Calculated properties

* CsCoO2 [P4/nmm]: MACE-MPA-0+D3(BJ) (machine-learned potential) (remark: not the ground state) lowest Γ-point phonon frequency excluding acoustic modes (imaginary reported as negative) 51.91 1/cm
* B82-Zr2Al [P6_3/mmc, hexagonal]: DFT-HSE06 lowest Γ-point phonon frequency excluding acoustic modes (imaginary reported as negative) 119.7 1/cm
* Hf4ZnGa [I422, tetragonal]: PET-MAD-S 1.6 (machine-learned potential) lowest Γ-point phonon frequency excluding acoustic modes (imaginary reported as negative) 83.89 1/cm
* FeSi-type MnSi, +2.25% biaxial strain in the (001) plane: PET-OMat-S (machine-learned potential) lowest Γ-point phonon frequency excluding acoustic modes (imaginary reported as negative) 186.3 1/cm